## NiGeF6 (R-3)
r2SCAN, Reuss's bound at 300 K results
bulk modulus in the Reuss approximation at room temperature from the r2SCAN meta-GGA: 31.3 GPa

## cuprite-type silver oxide
r2SCAN results
mass per unit volume: 7.15 g/cm3
E_hull (compound itself excluded from the hull): -10 meV per atom
crystal binding energy relative to isolated atoms: 3.01 eV/atom
experiment: density 7.22 g/cm³ (cubic, 298 K), cohesive energy 2.92 eV per atom (heats of formation)

## Al₂Cu₄Mg₃ (C2/m), (001) face
r2SCAN results
surface formation energy: 1.25 J/m²

## LaTh (P4/mmm)
r2SCAN+rVV10 results
net magnetization: 0.00 μ_B/atom

## La₃AsS₆ (Cmc2₁)
r2SCAN+rVV10 results
net magnetization: 0.00 μ_B/atom

## AlPd₅I₂ (I4/mmm)
r2SCAN+rVV10 results
K_0: 40 GPa

## GaCo₂Li₃O₆ (P3̄m1)
r2SCAN+U results
net magnetization: 0.00 μ_B/atom

## Al₂Ge₂O₇ (C2/c)
r2SCAN+rVV10 results
mass per unit volume: 4.14 g/cm3
E_hull (compound itself excluded from the hull): 48 meV per atom
crystal binding energy relative to isolated atoms: 5.75 eV/atom

## AcN (P63mc)
phonons at Γ and the response to a field (r2SCAN+rVV10) results
relative permittivity ε_r (static, AMSET input): 13.9
effective polar optical phonon energy: 61 meV

## Ga₄GeAs₂Te (I4̄2m)
HSE06+D3 results
calculated E_g (direct): 1.11 eV
calculated band gap in the presence of spin-orbit coupling: 0.95 eV
mass per unit volume: 5.50 g/cm3
E_hull (compound itself excluded from the hull): 16 meV per atom

## sodium phosphide (P6₃/mmc)
r2SCAN's bands fitted to HSE06's (with spin-orbit coupling) results
HSE06 band gap of the underlying bands, including spin–orbit coupling: 1.39 eV

## Au₂Mg (I4/mmm)
r2SCAN+rVV10 results
K_0: 114 GPa

## Mn2GaB2 (Cmmm)
r2SCAN results
net magnetization: 0.00 μ_B/atom

## AlLu₃O₆ (R3̄)
r2SCAN results
aa component of the lattice thermal conductivity tensor at room temperature (BTE with r2SCAN force constants): 11.95 W/m·K
BTE-calculated b-direction phonon thermal conductivity κ_ph at room temperature in r2SCAN: 11.95 W/m·K
lattice thermal conductivity along the c axis at room temperature (BTE, r2SCAN): 10.60 W/m·K
phonon mean free path at 50% cumulative lattice thermal conductivity at room temperature (BTE, r2SCAN): 127.1 nm
lattice contribution to the thermal conductivity at room temperature (directional average, single isotope per element, r2SCAN + BTE): 11.50 W/m·K
four-phonon contribution to the total scattering rate of heat-carrying phonons at room temperature (BTE, r2SCAN): 2.0 %

## TmMoO4Cl (C2/m)
r2SCAN results
mass per unit volume: 5.20 g/cm3
E_hull (compound itself excluded from the hull): -26 meV per atom

## Zn₂Mg₄Ca (P4₂/mnm)
linear response in r2SCAN results
λ_ep: 0.43

## Fe₁₄MnGe (Cmmm)
r2SCAN results
calculated energy gap: 0.00 eV

## PdFeSr₂O₆ (C2/m)
r2SCAN+U results
net magnetization: 0.00 μ_B/atom

## NaCo2(SeO4)2(OH)·H2O (Cm)
r2SCAN+U results
lowest optical phonon frequency at Γ: 106 cm-1

## ScSbTe₃ (Pnma)
r2SCAN+rVV10 results
cell volume per atom: 32.5 Å³/atom

## HgTeSe₂ (P2₁)
HSE06+D3 results
cell volume per atom: 27.2 Å³/atom

## AlGeTe₃ (P3̄1m)
r2SCAN results
calculated Kane energy at the minimum direct band gap: 0.01 eV

## Cs3ErTe3 (C2/m)
HSE06 results
remark: 4f levels left out
calculated energy gap: 2.86 eV

## ZnSm₃O (Cmcm)
r2SCAN results
cell volume per atom: 22.3 Å³/atom